First-principles data

- SnGe6Si [I-4, no. 82]: TASK onset of strong absorption (10 per μm) 1.912 eV, reflectance at 589 nm 43.16 %, refractive index at 589 nm 4.623, extinction coefficient at 589 nm 0.956, refractive index at 193 nm 1.172, extinction coefficient at 193 nm 2.789
- InGaPAs [P2], neutral P vacancy (site 1 of 2), 24-atom cell: r2SCAN (remark: doubtful: the moment doesn't fit the electron count, so bands are partly filled on this k-mesh) net spin moment of the cell 0.667 μB, largest spin moment on one atom 0.112 μB
- calcium ruthenium rhodium oxide Ca2RuRhO6 [C2/m, no. 12], (1 1 0) surface plane, 11.9-Å-thick slab: PBEsol work function 4.7 eV
- intermetallic La3YBi4 [Cmmm, no. 65]: r2SCAN energy of formation -1.3 eV per atom
- intermetallic Au3Ag2In3 [C2/m, no. 12]: PBEsol density of states within about 0.4 eV of the Fermi level 0.291 states/eV per atom
- GeSi13 [P1]: r2SCAN lattice constant a 5.461 Å, lattice constant b 6.684 Å, lattice constant c 8.627 Å
- zinc oxide ZnO [I4cm, no. 108], (1 1 0) surface plane, 13.5-Å-thick slab: HSE06 theoretical smallest direct gap 2.873 eV [measured: bulk ZnO (P63mc): band gap = 3.37 eV (300 K)]
- Sr2SeBr2 [R-3m], sheet, 1 layer: HSE12 theoretical smallest direct gap 5.189 eV
- InAl3As2Sb2 [Cm], Ga substituting for In, 1 in 4: r2SCAN substitution energy -0.1 eV
- SnZrBr6 [R-3], (11-20) surface, 13.6 Å film: PBEsol (remark: doubtful: the cells may differ in a second way, such as a distortion that only some of them made, so their differences needn't come from the stated change) electron affinity 4.5 eV
- zirconium tantalum nitride Zr3TaN [Pm-3m, no. 221]: HSEsol volume 18 Å³ per atom
- vanadium ruthenium telluride V3RuTe6 [R-3, no. 148]: AM05 (remark: not the ground state; doubtful: it includes the strain energy of another functional's geometry) energy of mixing from Ru2Te3 and V2Te3 in the R-3 structure 1.822 meV/atom